| compound | space group | system | theory | softest optical mode frequency at the Γ point (r2SCAN, negative for an unstable mode) [cm⁻¹] | highest zone-centre mode frequency from r²SCAN, neglecting LO–TO splitting [cm⁻¹] | lowest wavenumber of the cell-doubling phonons calculated with r2SCAN (negative if imaginary) [cm⁻¹] | softest unstable phonon frequency calculated with the r2SCAN functional (negative, or 0 if there is none) [cm⁻¹] | phonon cutoff frequency from r2SCAN [cm⁻¹] | mean vibrational frequency from the r²SCAN functional [cm⁻¹] |
|---|---|---|---|---|---|---|---|---|---|
| KIrTe2 | R-3m | element: Te | r2SCAN+rVV10, harmonic | 93 | 182 | 28 | 0 | 184 | 128 |
| Be2NbB2 | I4/mmm | - | r2SCAN, harmonic | 351 | 820 | 152 | 0 | 820 | 485 |
| SnHgYb | P6_3mc | element: Hg | r2SCAN, harmonic | 53 | 137 | 24 | 0 | 145 | 84 |